| crystal | space group | system | theory | result |
|---|---|---|---|---|
| zirconium mononitride | Fm-3m | vacancy-assisted K migration, on the Zr sublattice, in a pair with one Zr vacancy | DFT-r2SCAN | net atomic charge of K from Bader analysis, lowest-energy state 0.61 e; magnetic moment of K in the lowest-energy state 0 μB; relaxation volume in the lowest-energy state 3.3 Å3; shortest K-N distance in the lowest-energy state 2.45 Å |
| tantalum heminitride | P-31m | vacancy-assisted K migration, on the Ta sublattice, in a pair with one Ta vacancy | DFT-r2SCAN | q_Bader(K) at the transition state 0.54 e; μ(K) at the transition state 0 μB; saddle-point relaxation volume 7.2 Å3; minimum K-N distance at the transition state 2.32 Å; minimum K-Ta distance at the transition state 2.96 Å |